Simulation summary

When MgNa₂Ba (No. 225) is calculated with AM05+SOC, the computed energy gap is 0.00 eV. We ran PET-MAD-S 1.6 (machine-learned potential) on Au₃YGe (No. 99) and found that its K0 is 108 GPa. We ran PET-OMat-S (machine-learned potential) on Zr₂MoHf₃C₂N₄ (No. 38) and found that its atomic volume is 11.9 Å^3/atom. When SiSH₂ (No. 8) is calculated with rVV10 (remark: without LO-TO splitting), the highest phonon wavenumber at q = 0 (without LO–TO splitting) is 4263 1/cm. When Bi₂SnHg (No. 122) is calculated with r²SCAN, the atomic volume is 38.5 Å^3/atom. We ran GGA-PBEsol on RuYSi (No. 187) and found that its density of states within about 0.2 eV of the Fermi energy is 0.848 states/eV per atom, its average electron speed at the Fermi level is 3.309 10⁵ m/s, its Hill-averaged shear modulus GH is 27.46 GPa, its Hill-averaged Young's modulus is 75.37 GPa, its elastic stiffness coefficient c11 is 210.6 GPa and its elastic stiffness coefficient c12 is 144.7 GPa. When HfZrV2Si2 (I4mm) (on the lattice of HfZrNb2Si2) is calculated with r²SCAN (remark: without LO-TO splitting), the highest phonon wavenumber at q = 0 (without LO–TO splitting) is 327 1/cm. When RhFe₃ (No. 221) is calculated with rSCAN (remark: not the ground state), the atomic volume is 12.8 Å^3/atom.